First-principles data

ZnCoMn2(110) surface (F-43m), 8.0 Å film by HSE06 -> DOS near E_F (about ±0.2 eV) 0.295 states/eV per atom, spin polarization P close to the Fermi level -2.37 %, maximum local spin moment 4.107 Bohr magnetons
CdMgHgZnS4 (C2) by HSE06 -> calculated bandgap energy 2.4 eV
β-MoGe2, point defect Re(Ge), 1 in 18 by r2SCAN -> ΔE_sub 2.9 eV
RhMnHf2(110) surface (P4/mmm), 11.2 Å film by HSE06 (remark: doubtful) -> E_vac − E_F 4.1 eV
Pd7CuAs2 (I4/mmm), (100) surface, 4.0 Å film by HSE06 (remark: doubtful) -> E_vac − E_F 4.6 eV
YMo2W2Cu3O12 (C2/m) by HSE03 -> DOS near E_F (about ±0.4 eV) 0.178 states/eV per atom, spin polarization P close to the Fermi level -21.00 %
Sc4RhPd2Ga (R-3m) by HSE06 (remark: doubtful: it includes the strain energy of another functional's geometry) -> ΔH_f -1.0 eV atom⁻¹
Cu5AuAg2In6Sn2 (Fmm2) by SG4 (remark: doubtful: it includes the strain energy of another functional's geometry) -> ΔH_f 0.0 eV atom⁻¹
Ti2CoAl (R3m), (11-20) surface, 8.5 Å film by r2SCAN (remark: doubtful) -> E_vac − E_F 3.3 eV
Ca2IrZn6 (P-3m1), (0001) surface, 17.9 Å film by PBEsol -> E_surf 1.1 J/m²
AuY6Se5(010) surface (C2/m), 12.1 Å film by SOGGA (remark: doubtful: it includes the strain energy of another functional's geometry) -> E_surf 1.1 J/m²
PtS2 (P63mc) by LDA (VWN) -> calculated smallest valence-to-conduction band gap at the same k-point 0.943 eV